Simulation summary

| Compound | Symmetry | Method | Power reflection coefficient at 589 nm [%] | Real refractive index (589 nm) | Extinction coefficient at 589 nm | Real refractive index (193 nm) | Extinction coefficient at 193 nm | experiment |
|---|---|---|---|---|---|---|---|---|
| orthorhombic ZrSi₂ | Cmcm | TPSS | 53.89 | 4.471 | 2.976 | 1.512 | 2.997 | refractive index 3.544 |